First-principles data

Q: What does r2SCAN+rVV10 give for C6H12MnN8O2 (C2/c)?
A: The mean Bader charge (Mn) is 1.58 e, the mean Bader charge (C) is 0.37 e, the mean Bader charge (O) is -1.28 e, the mean Bader charge (N) is -0.53 e and the mean Bader charge (H) is 0.25 e.